Calculated properties

Crystal, Theory, Remark, "Formation energy (reference phases: Zn(s), CH4(g), HCl(g), H2(g)) [eV]"
Zn(C2H5)2Cl adsorbed on the Ru(0001) surface, rev-vdW-DF2, this method missed its lab check, 0.77